Simulation summary

We ran PET-OMat-S (machine-learned potential) on Ru2PtNi (P-6m2) and found that its energy of formation is 0.15 eV per atom.
We ran PBE on CrMoCN (R3m) and found that its density is 7.483 g/cm³, its mean distance to the nearest neighbour is 2.045 Å, its lattice constant a is 3.031 Å, its lattice constant c is 14.56 Å and its mean distance from the Cr site to its 6 nearest neighbours is 2.112 Å.
When Bi$_4$Sb$_2$Te$_5$Se (P3m1) is calculated with SevenNet-0+D3(BJ) (machine-learned potential), the energy of formation is -0.22 eV per atom.
When Sn$_2$ZrTiO$_6$ (Amm2) is calculated with PBE, the volume is 14.6 Å³ per atom.
We ran PBE on In (Im-3m) and found that its density is 6.866 g/cm³, its mean distance to the nearest neighbour is 3.304 Å, its lattice constant a is 3.815 Å and its mean distance from the In site to its 8 nearest neighbours is 3.304 Å. Experimentally, In (distorted ccp, I4/mmm) has a density of 7.31 g/cm³.
When TaVSe5 (Pm) is calculated with PBEsol, the density is 6.331 g/cm³, the mean distance to the nearest neighbour is 2.414 Å, the lattice constant a is 4.919 Å, the lattice constant b is 4.318 Å, the lattice constant c is 7.740 Å and the β of the conventional cell is 91.23 °.
We ran PBE on Zr$_4$LiAlC$_2$ (P$\bar{6}$m2) and found that its density is 4.811 g/cm³, its mean distance to the nearest neighbour is 2.512 Å, its lattice constant a is 3.310 Å, its lattice constant c is 15.39 Å and its mean distance from the Li site to its 12 nearest neighbours is 3.342 Å.
When 4H-germanium (-1.5% isotropic strain within the (0001) plane) is calculated with PBEsol (remark: without LO-TO splitting), the top optical phonon is 296 cm⁻¹. In experiments on unstrained Ge (diamond, Fd-3m), the highest zone-centre phonon is 300.7 cm⁻¹ (single crystal, 298 K, Raman scattering).